Calculated properties

* monoclinic hafnium oxide (space group No. 14), bromine-on-oxygen substitution, charge +1, on the O site with 3 Hf at 2.04 to 2.14 Å: DFT-r2SCAN (remark: such values missed their lab check, which had only other elements; the frozen core may make Hf's shifts 10 to 20% too large) initial-state Hf 4f binding-energy shift from the perfect crystal (mean over 2 atoms 2.5 Å from the defect's centre) 0.32 eV, initial-state Hf 4f binding-energy shift from the perfect crystal (one atom 2.7 Å from the defect's centre) 0.49 eV, initial-state Hf 4f binding-energy shift from the perfect crystal (one atom 3.1 Å from the defect's centre) 0.24 eV, initial-state Hf 4f binding-energy shift from the perfect crystal (one atom 3.3 Å from the defect's centre) 0.27 eV, initial-state Hf 4f binding-energy shift from the perfect crystal (one atom 3.4 Å from the defect's centre) 0.34 eV